hydroxylated α-cristobalite SiO₂(101) (single silanols, 4.9 OH/nm²), surface O atom (bonded to Si, and to In of the adsorbate; 0.3 Å below the adsorbate-free surface's top heavy atom) beside reacted InMe2(OiPr) (turned into C5H14InO (with H from the slab, on O)), at a coverage of 0.61/nm² by r²SCAN on r²SCAN+rVV10 geometries (remark: other products may be lower) → ground-state QTAIM charge of O -1.52 e, QTAIM charge of O in the presence of the core hole, including the hole's charge -0.86 e
a-Al₂O₃ functionalized with OH at 7.2 groups/nm², surface O atom (bonded to H and Al, and to Sn of the adsorbate; 0.2 Å below the adsorbate-free surface's top heavy atom) beside intact adsorbed SnCl4, at a coverage of 0.90/nm² by r²SCAN on r²SCAN+rVV10 geometries (remark: one small patch, and a learned potential made the glass; the surface is metastable, as it has a lower form) → ground-state QTAIM charge of O -1.41 e, QTAIM charge of O in the presence of the core hole, including the hole's charge -0.89 e
hydroxylated (001) surface of monoclinic HfO₂ with 7.6 bridging OH groups per nm², surface O atom (bonded to 2 Hf, and to Hf of the adsorbate; 0.2 Å below the adsorbate-free surface's top heavy atom) beside the adsorbed product of the step O-Hf(NEtMe)3* + H2O → O-Hf(NEtMe)2(OH)* + HNEtMe (earlier: Hf(NEtMe)4 binds at O-H and loses NEtMe as HNEtMe), at a coverage of 0.95/nm² by r²SCAN on r²SCAN+rVV10 geometries (remark: the product may have lower forms) → ground-state QTAIM charge of O -1.30 e, QTAIM charge of O in the presence of the core hole, including the hole's charge -0.79 e